{"formula": "Li2TaNbO6", "sg": "R3", "xc": "DFT (PBE)", "mean atomic volume [Å3/atom]": 10.9}
{"formula": "SnCSi₆", "sg": "No. 111", "xc": "DFT (PBE)", "mean atomic volume [Å3/atom]": 19.0}